Cl1 Ni1 O3 Sr2 (#129)
functional: r2SCAN+U
Bader partial charge averaged over Sr sites: 1.60 e
Bader partial charge averaged over Ni sites: 1.35 e
Bader partial charge averaged over O sites: -1.25 e
Bader partial charge averaged over Cl sites: -0.81 e

BaSrCaWO6 (Cm)
functional: r²SCAN
Bader partial charge averaged over Ba sites: 1.59 e
Bader partial charge averaged over Sr sites: 1.65 e
Bader partial charge averaged over Ca sites: 1.57 e
Bader partial charge averaged over W sites: 3.14 e
Bader partial charge averaged over O sites: -1.32 e

Rb2Mo3O10 (C2/c)
functional: r²SCAN
Bader partial charge averaged over Rb sites: 0.91 e
Bader partial charge averaged over Mo sites: 2.75 e
Bader partial charge averaged over O sites: -1.01 e

AuGe2S2 (C2/m)
functional: r2SCAN+rVV10
Bader partial charge averaged over Au sites: -0.37 e
Bader partial charge averaged over Ge sites: 0.91 e
Bader partial charge averaged over S sites: -0.73 e

Au1 Bi4 Rh1 (#123)
functional: r2SCAN+rVV10
Bader partial charge averaged over Rh sites: -0.61 e
Bader partial charge averaged over Au sites: -0.68 e
Bader partial charge averaged over Bi sites: 0.32 e

ordered Ba0.8Ca0.2ZrO3 (#65)
functional: r²SCAN
Bader partial charge averaged over Ba sites: 1.58 e
Bader partial charge averaged over Ca sites: 1.68 e
Bader partial charge averaged over Zr sites: 2.65 e
Bader partial charge averaged over O sites: -1.41 e

Pd7CuP2 (I4/mmm)
functional: r²SCAN
Bader partial charge averaged over Pd sites: -0.06 e
Bader partial charge averaged over Cu sites: 0.29 e
Bader partial charge averaged over P sites: 0.07 e

Ag1 Ir1 Mg1 Zn1 (#216)
functional: r²SCAN
Bader partial charge averaged over Mg sites: 1.61 e
Bader partial charge averaged over Ir sites: -1.57 e
Bader partial charge averaged over Ag sites: -0.42 e
Bader partial charge averaged over Zn sites: 0.39 e

Ti3P-type Nb3Si
functional: r²SCAN
Bader partial charge averaged over Nb sites: 0.51 e
Bader partial charge averaged over Si sites: -1.52 e

Y5Pd6In11 (Cmmm)
functional: r²SCAN
Bader partial charge averaged over Y sites: 1.68 e
Bader partial charge averaged over Pd sites: -1.14 e
Bader partial charge averaged over In sites: -0.14 e

C36 HfZn2
functional: r²SCAN
Bader partial charge averaged over Hf sites: 1.07 e
Bader partial charge averaged over Zn sites: -0.54 e

Pa1 Pt2 Ru1 (#123)
functional: r²SCAN
Bader partial charge averaged over Pa sites: 1.74 e
Bader partial charge averaged over Ru sites: -0.27 e
Bader partial charge averaged over Pt sites: -0.74 e

Au1 Eu1 Ge1 (#44)
functional: r²SCAN
Bader partial charge averaged over Eu sites: 1.35 e
Bader partial charge averaged over Au sites: -0.99 e
Bader partial charge averaged over Ge sites: -0.36 e

Ag1 Br6 Cs2 Gd1 (#225)
functional: r2SCAN+rVV10
Bader partial charge averaged over Cs sites: 0.87 e
Bader partial charge averaged over Ag sites: 0.56 e
Bader partial charge averaged over Gd sites: 1.97 e
Bader partial charge averaged over Br sites: -0.71 e

Ag5 Bi1 Pd6 (#65)
functional: r²SCAN
Bader partial charge averaged over Pd sites: -0.18 e
Bader partial charge averaged over Ag sites: 0.09 e
Bader partial charge averaged over Bi sites: 0.63 e

Ti6NiAl2 (P-62m)
functional: r²SCAN
Bader partial charge averaged over Ti sites: 0.89 e
Bader partial charge averaged over Ni sites: -2.19 e
Bader partial charge averaged over Al sites: -1.56 e

Ba1 Hg1 K2 Sb2 (#26)
functional: r2SCAN+rVV10
Bader partial charge averaged over K sites: 0.73 e
Bader partial charge averaged over Ba sites: 1.29 e
Bader partial charge averaged over Hg sites: -0.31 e
Bader partial charge averaged over Sb sites: -1.22 e

Ca2 Fe1 N2 Ni1 (#47)
functional: r²SCAN
Bader partial charge averaged over Ca sites: 1.43 e
Bader partial charge averaged over Ni sites: 0.07 e
Bader partial charge averaged over Fe sites: 0.29 e
Bader partial charge averaged over N sites: -1.61 e

Co2 Rh1 Se6 (#12)
functional: r²SCAN
Bader partial charge averaged over Co sites: 0.52 e
Bader partial charge averaged over Rh sites: 0.29 e
Bader partial charge averaged over Se sites: -0.22 e

Cu12Au3Ga (P4/mmm)
functional: r²SCAN
Bader partial charge averaged over Cu sites: 0.13 e
Bader partial charge averaged over Au sites: -0.59 e
Bader partial charge averaged over Ga sites: 0.26 e

C14H13BN6ORuS (P-1)
functional: r2SCAN+rVV10
Bader partial charge averaged over S sites: 0.13 e

Br4 K1 Tl1 (#52)
functional: r2SCAN+rVV10
Bader partial charge averaged over K sites: 0.86 e
Bader partial charge averaged over Tl sites: 1.09 e
Bader partial charge averaged over Br sites: -0.49 e

RbVSbI6 (P312)
functional: r2SCAN+U+rVV10
Bader partial charge averaged over Rb sites: 0.83 e
Bader partial charge averaged over V sites: 1.24 e
Bader partial charge averaged over Sb sites: 1.08 e
Bader partial charge averaged over I sites: -0.53 e

Re1 Si1 Ta1 (#189)
functional: r²SCAN
Bader partial charge averaged over Ta sites: 1.30 e
Bader partial charge averaged over Re sites: -0.84 e
Bader partial charge averaged over Si sites: -0.46 e